Calculated properties

compound; space group; system; theory; remark; result
2H-AlN; -; Mg–Mg complex (Mg_Al–Mg_Al), minimum-energy configuration at every charge state; DD-r2SCAN; not checked against measurements; "relaxation volume (charge +1, Fermi level at the valence band top) 11.3 Å³; relaxation volume (charge +1, Fermi level at the conduction band bottom) 18.3 Å³; slope of the formation energy with tensile biaxial strain in the (001) plane (charge +1, Fermi level at the valence band top) -187 meV/%; slope of the formation energy with tensile strain under uniaxial stress along [100] (charge +1, Fermi level at the valence band top, minimum over orientations) -104 meV/%; slope of the formation energy with tensile strain under uniaxial stress along [100] (charge +1, Fermi level at the valence band top, maximum over orientations) -41 meV/%"
rhombohedral LaAlO3; -; La-site Ca (Ca_La), minimum-energy configuration at every charge state; HSE06 hybrid DFT; "rough, as the host's stress is far from linear; not checked against measurements"; "relaxation volume (charge -1, Fermi level at the valence band top) -1.9 Å³; relaxation volume (charge -1, Fermi level at the conduction band bottom) -0.4 Å³; slope of the formation energy with tensile biaxial strain in the (001) plane (charge -1, Fermi level at the valence band top) 43 meV/%; slope of the formation energy with tensile strain under uniaxial stress along [100] (charge -1, Fermi level at the valence band top) 10 meV/%"
Ru2Al3; I4/mmm; Ar migration by the interstitial mechanism, at the highest saddle for diffusion within the (001) plane, Ar next to 2 Ru and 3 Al; r2SCAN meta-GGA; rough, from a coarse k-mesh; relaxation volume 28.7 Å³
C; Fd-3m; As on C's site next to Be on C's site, in its lowest form at each charge; DD-r2SCAN; -; "relaxation volume (charge +1, Fermi level at the valence band top) 10.8 Å³; relaxation volume (charge +1, Fermi level at the conduction band bottom) 11.7 Å³; slope of the formation energy with tensile biaxial strain in the (001) plane (charge +1, Fermi level at the valence band top) -567 meV/%; slope of the formation energy with tensile strain under uniaxial stress along [110] (charge +1, Fermi level at the valence band top, minimum over orientations) -412 meV/%; slope of the formation energy with tensile strain under uniaxial stress along [110] (charge +1, Fermi level at the valence band top, maximum over orientations) -149 meV/%"
hafnon (HfSiO4); -; Ti–vacancy complex (Ti_Hf–V_Hf), minimum-energy configuration at every charge state; r2SCAN meta-GGA; not checked against measurements; "relaxation volume (charge -2, Fermi level at the valence band top) 0.4 Å³; relaxation volume (charge -2, Fermi level at the conduction band bottom) -7.6 Å³; slope of the formation energy with tensile biaxial strain in the (001) plane (charge -2, Fermi level at the valence band top) 37 meV/%; slope of the formation energy with tensile strain under uniaxial stress along [100] (charge -2, Fermi level at the valence band top, minimum over orientations) -48 meV/%; slope of the formation energy with tensile strain under uniaxial stress along [100] (charge -2, Fermi level at the valence band top, maximum over orientations) 83 meV/%"
monoclinic ZrO2; P21/c; C on O's site next to Y on Zr's site, in its lowest form at each charge; HSE06 hybrid DFT; not checked against measurements; "relaxation volume (charge +2, Fermi level at the valence band top) 4.4 Å³; relaxation volume (charge +2, Fermi level at the conduction band bottom) 3.3 Å³"
monoclinic HfO2; P21/c; Sr on Hf's site next to interstitial F, in its lowest form at each charge; DD-r2SCAN; not checked against measurements; "relaxation volume (charge -3, Fermi level at the valence band top) 20.3 Å³; relaxation volume (charge -3, Fermi level at the conduction band bottom) 16.6 Å³; slope of the formation energy with tensile biaxial strain in the (001) plane (charge -3, Fermi level at the valence band top) -271 meV/%; slope of the formation energy with tensile strain under uniaxial stress along [100] (charge -3, Fermi level at the valence band top) -189 meV/%"
BN; No. 216; Si–vacancy complex (Si_B–V_N), minimum-energy configuration at every charge state; r2SCAN meta-GGA; not checked against measurements; "relaxation volume (charge +2, Fermi level at the valence band top) 5.1 Å³; relaxation volume (charge +2, Fermi level at the conduction band bottom) 6.2 Å³; slope of the formation energy with tensile biaxial strain in the (001) plane (charge +2, Fermi level at the valence band top) -198 meV/%; slope of the formation energy with tensile strain under uniaxial stress along [110] (charge +2, Fermi level at the valence band top, minimum over orientations) -149 meV/%; slope of the formation energy with tensile strain under uniaxial stress along [110] (charge +2, Fermi level at the valence band top, maximum over orientations) -50 meV/%"
bixbyite In2O3; Ia-3; Hf on In's site next to a vacancy of In, in its lowest form at each charge; DD-r2SCAN; not checked against measurements; "relaxation volume (charge -2, Fermi level at the valence band top) 5.0 Å³; relaxation volume (charge -2, Fermi level at the conduction band bottom) -6.4 Å³; slope of the formation energy with tensile biaxial strain in the (001) plane (charge -2, Fermi level at the valence band top, minimum over orientations) -77 meV/%; slope of the formation energy with tensile biaxial strain in the (001) plane (charge -2, Fermi level at the valence band top, maximum over orientations) -45 meV/%; slope of the formation energy with tensile strain under uniaxial stress along [110] (charge -2, Fermi level at the valence band top, minimum over orientations) -51 meV/%; slope of the formation energy with tensile strain under uniaxial stress along [110] (charge -2, Fermi level at the valence band top, maximum over orientations) 15 meV/%"
4H-SiC; P63mc; B on C's site next to Ga on Si's site, in its lowest form at each charge; DD-r2SCAN; not checked against measurements; "relaxation volume (charge 0) 8.9 Å³; slope of the formation energy with tensile biaxial strain in the (001) plane (charge 0) -187 meV/%; slope of the formation energy with tensile strain under uniaxial stress along [100] (charge 0, minimum over orientations) -150 meV/%; slope of the formation energy with tensile strain under uniaxial stress along [100] (charge 0, maximum over orientations) -37 meV/%"
zinc-blende GaP; No. 216; Ga-site Cr (Cr_Ga), minimum-energy configuration at every charge state; HSE06 hybrid DFT; not checked against measurements; "relaxation volume (charge -1, Fermi level at the valence band top) 2.9 Å³; relaxation volume (charge -1, Fermi level at the conduction band bottom) 6.1 Å³; slope of the formation energy with tensile biaxial strain in the (001) plane (charge -1, Fermi level at the valence band top, minimum over orientations) -79 meV/%; slope of the formation energy with tensile biaxial strain in the (001) plane (charge -1, Fermi level at the valence band top, maximum over orientations) 13 meV/%; slope of the formation energy with tensile strain under uniaxial stress along [110] (charge -1, Fermi level at the valence band top, minimum over orientations) -39 meV/%; slope of the formation energy with tensile strain under uniaxial stress along [110] (charge -1, Fermi level at the valence band top, maximum over orientations) 6 meV/%"
ordered Hf0.5Zr0.5O2; No. 7; Si–W complex (Si_Hf–W_Hf), ordered alloy, lowest-energy configuration for each charge state; HSE06 hybrid DFT; not checked against measurements; relaxation volume (charge 0) -0.4 Å³
α-quartz SiO2; No. 154; vacancy–H complex (V_Si–H_i), minimum-energy configuration at every charge state; HSE06 hybrid DFT; "depends on the cell's size; not checked against measurements"; "relaxation volume (charge +1, Fermi level at the valence band top) -27.8 Å³; relaxation volume (charge +1, Fermi level at the conduction band bottom) -11.0 Å³"
zinc-blende ZnS; -; Zn-site Sn (Sn_Zn), minimum-energy configuration at every charge state; DD-r2SCAN; not checked against measurements; "relaxation volume (charge +2, Fermi level at the valence band top) 18.7 Å³; relaxation volume (charge +2, Fermi level at the conduction band bottom) 38.4 Å³; slope of the formation energy with tensile biaxial strain in the (001) plane (charge +2, Fermi level at the valence band top) -75 meV/%; slope of the formation energy with tensile strain under uniaxial stress along [110] (charge +2, Fermi level at the valence band top) -38 meV/%"
zinc-blende GaAs; -; S in an interstitial position (S_i), most stable configuration on the diffusion path; DFT (PBEsol); the same calculation in r2SCAN missed its lab check; relaxation volume (charge 0) 22.0 Å³
NbAl3; No. 139; diffusion of interstitial Cl, (001) in-plane diffusion, highest-lying saddle configuration, chlorine neighboured by 3 Al and 1 Nb; r2SCAN meta-GGA; rough, from a coarse k-mesh; relaxation volume 25.5 Å³
beta-Ga2O3; C2/m; Sn on Ga's site next to Zn on Ga's site, in its lowest form at each charge; HSE06 hybrid DFT; not checked against measurements; "relaxation volume (charge +1, Fermi level at the valence band top) 9.8 Å³; relaxation volume (charge +1, Fermi level at the conduction band bottom) 17.2 Å³"
wurtzite GaN; P63mc; Be on Ga's site next to P on N's site, in its lowest form at each charge; DD-r2SCAN; not checked against measurements; "relaxation volume (charge -1, Fermi level at the valence band top) 7.1 Å³; relaxation volume (charge -1, Fermi level at the conduction band bottom) 1.1 Å³; slope of the formation energy with tensile biaxial strain in the (001) plane (charge -1, Fermi level at the valence band top) -112 meV/%; slope of the formation energy with tensile strain under uniaxial stress along [100] (charge -1, Fermi level at the valence band top, minimum over orientations) -48 meV/%; slope of the formation energy with tensile strain under uniaxial stress along [100] (charge -1, Fermi level at the valence band top, maximum over orientations) -17 meV/%"
NbSi2; No. 180; diffusion of interstitial H, highest TS for [001] diffusion, H coordination: 2 Si + 1 Nb; r2SCAN meta-GGA; rough, from a coarse k-mesh; relaxation volume 3.6 Å³
CaF2; Fm-3m; O on F's site next to a vacancy of F, in its lowest form at each charge; HSE06 hybrid DFT; not checked against measurements; "relaxation volume (charge +1, Fermi level at the valence band top) 2.9 Å³; relaxation volume (charge +1, Fermi level at the conduction band bottom) 15.1 Å³"
alpha-Al2O3; No. 167; Cl–vacancy complex (Cl_O–V_Al), minimum-energy configuration at every charge state; HSE06 hybrid DFT; not checked against measurements; "relaxation volume (charge -1, Fermi level at the valence band top) 9.9 Å³; relaxation volume (charge -1, Fermi level at the conduction band bottom) 1.7 Å³"
CuAu-type In0.5Ga0.5As; -; Sn–vacancy complex (Sn_In–V_Ga), ordered alloy, lowest-energy configuration for each charge state; HSE06 hybrid DFT; not checked against measurements; "relaxation volume (charge -1, Fermi level at the valence band top) -12.4 Å³; relaxation volume (charge -1, Fermi level at the conduction band bottom) -29.1 Å³; slope of the formation energy with tensile biaxial strain in the (001) plane (charge -1, Fermi level at the valence band top) 44 meV/%; slope of the formation energy with tensile strain under uniaxial stress along [100] of the tetragonal cell (charge -1, Fermi level at the valence band top, minimum over orientations) 15 meV/%; slope of the formation energy with tensile strain under uniaxial stress along [100] of the tetragonal cell (charge -1, Fermi level at the valence band top, maximum over orientations) 28 meV/%"
diamond cubic Si; Fd-3m; S on Si's site next to Te on Si's site, in its lowest form at each charge; r2SCAN meta-GGA; -; "relaxation volume (charge 0) 10.4 Å³; slope of the formation energy with tensile biaxial strain in the (001) plane (charge 0) -80 meV/%; slope of the formation energy with tensile strain under uniaxial stress along [110] (charge 0, minimum over orientations) -51 meV/%; slope of the formation energy with tensile strain under uniaxial stress along [110] (charge 0, maximum over orientations) -24 meV/%"
ZrSiO4; I41/amd; Cl on O's site next to a vacancy of O, in the lowest form on its migration path; r2SCAN meta-GGA; not checked against measurements; "relaxation volume (charge +1, Fermi level at the valence band top) 5.9 Å³; relaxation volume (charge +1, Fermi level at the conduction band bottom) 10.4 Å³"